{"compound": "Sb4S4BrI3", "space_group": "Pm", "system": "+1% uniaxial strain along [001], other dimensions held", "method": "HSE06@PBE", "remark": "doubtful: the step to a band edge, which was taken from another method's bands, may not hold here", "theoretical band gap [eV]": 2.2}
{"compound": "zinc-blende ZnS", "system": "biaxially strained by +0.75% in the (110) plane", "method": "HSE06@PBE", "theoretical band gap [eV]": 3.3, "experiment": "unstrained ZnS (zincblende, F-43m): band gap 3.7 eV (300 K)"}
{"compound": "Hf3SnO8", "space_group": "Cmmm", "method": "HSE", "theoretical band gap [eV]": 3.7}
{"compound": "trigonal Cu₂ScGaO₄", "space_group": "P3̄m1", "method": "PBE+U", "theoretical band gap [eV]": 1.5}
{"compound": "trigonal In₂PSb", "space_group": "P3m1", "system": "+1% equibiaxial strain in (112̄0), other strain components zero", "method": "SCAN", "theoretical band gap [eV]": 0.0}
{"compound": "monoclinic YInAlN₃", "space_group": "P2₁", "method": "GGA-PBEsol", "theoretical band gap [eV]": 2.0}
{"compound": "orthorhombic Si₃GeO₈", "space_group": "Pmm2", "system": "at the lattice parameters of SnSi₃O₈", "method": "r²SCAN", "theoretical band gap [eV]": 3.2}
{"compound": "orthorhombic HfSn₃O₈", "space_group": "Pmmm", "method": "GGA-PBEsol", "theoretical band gap [eV]": 1.3}
{"compound": "tetragonal CaLaAlO₄", "space_group": "I4mm", "system": "biaxially strained by +3% in the (110) plane", "method": "r²SCAN", "theoretical band gap [eV]": 3.3}
{"compound": "GaBNAs", "space_group": "P3m1", "system": "on the lattice of GaBNP", "method": "LDA (VWN)", "theoretical band gap [eV]": 0.0}
{"compound": "monoclinic SnGeSi₄N₈", "space_group": "Pm", "system": "+3% equibiaxial strain in (001), other strain components zero", "method": "HSE06@PBE", "theoretical band gap [eV]": 3.5}
{"compound": "trigonal GaGe₂InTe₅", "space_group": "P3m1", "method": "DFT-LDA", "theoretical band gap [eV]": 0.0}